Computed values

## ScIn2SbTe6 in Pm, No. 6
r2SCAN+rVV10 results
average Sc-site bond length (6 nearest neighbors): 2.941 Å

## Sc4SSe5 in C2/m, No. 12
r2SCAN results
average Sc-site bond length (6 nearest neighbors): 2.689 Å

## Na3ScP2O8 in C2/m
r2SCAN results
average Sc-site bond length (6 nearest neighbors): 2.109 Å